1. BiAlO<sub>3</sub> perovskite, space group R3c, zero stress, pseudocubic axes with a ≤ b ≤ c: r2SCAN+rVV10 (remark: not checked against measurements) mean polar displacement of Al along a 0.087 Å, mean polar displacement of Al along b 0.087 Å, mean polar displacement of Al along c 0.087 Å